Simulation summary

Calculations on the point defect Cl$_{i}$ in cubic indium oxide (lowest-energy structure on the migration pathway) with DFT-HSE06 (remark: not checked against measurements) yield a relaxation volume ΔV$_{rel}$ of the -1 charge state, Fermi energy at the valence band edge of 23.0 Å^3 and a relaxation volume for q = -1, E$_{F}$ at the CBM of 17.1 Å^3.
With r²SCAN-D4//ωB97X-D3(BJ), we obtain for the gas-phase ion-pair formation e⁻ + Ga(NHMe)3 → Ga(NHMe)2⁻ + NHMe⁺ (rearranged) + e⁻ (remark: not checked against measurements) a thermodynamic threshold energy at 0 K of 7.91 eV.